First-principles data

compound & theory & remark & result \\
\hline
hexagonal MoTe$_{2}$(0001) with a xenotime TbPO$_{4}$(100) overlayer & r2SCAN+rVV10 & - & work of separation per unit area 0.412 J m-2; minimum distance across the interface d$_{min}$ 3.13 angstrom; potential step due to the interface dipole 0.0939 eV \\
cubic BaSe(100) with a cubic LiCl(100) overlayer & r2SCAN+rVV10 & - & work of separation per unit area 0.337 J m-2; minimum distance across the interface d$_{min}$ 2.60 angstrom; potential step due to the interface dipole 0.805 eV \\
fcc Cu(100)/cubic Cu$_{3}$NbSe$_{4}$(100) contact & r2SCAN+rVV10 with HSE06 band edges & this method failed a lab check: a barrier's change between two metals on one substrate & n-type SBH 0.531 eV; p-type SBH 1.62 eV \\
orthorhombic SrGd$_{2}$O$_{4}$(001) with a monoclinic HfO$_{2}$(10-1) overlayer & r2SCAN+rVV10 & - & work of separation per unit area 1.74 J m-2; minimum distance across the interface d$_{min}$ 2.04 angstrom; potential step due to the interface dipole 1.19 eV \\